Simulation summary

the study of a defect (r2SCAN+rVV10, against HSE06's band edges) run on CuBS2 [Cmc21], interstitial H finished: formation energy of interstitial H⁺ with the Fermi level at the valence band maximum = 0.97 eV, defect formation energy E_f (E_F at midgap, most favorable chemical potentials) = 0.74 eV
r²SCAN run on SrLu2Ga2OS6 [P312] finished: electronic contribution to the dielectric constant from r2SCAN = 4.94
HSEsol run on MgBeSi2P4 [Pc] finished: calculated E_gap = 2.21 eV
r2SCAN+rVV10 run on Ca2Ag4Sn3GeCl16 [P1] finished: K_0 = 15 GPa
r²SCAN run on (100) La8PtTa6MoO32 surface [P1] (remark: may be polar) finished: surface energy γ = 1.11 J/m2
HSE run on BiBe31InTe31 [R3m] finished: calculated E_gap = 2.50 eV
HSE run on Sr3Cd2P2Se2 [R-3m] finished: calculated E_gap = 1.89 eV
r²SCAN run on Al2SiO [R-3m], (01-15) surface finished: VBM depth below vacuum = 4.82 eV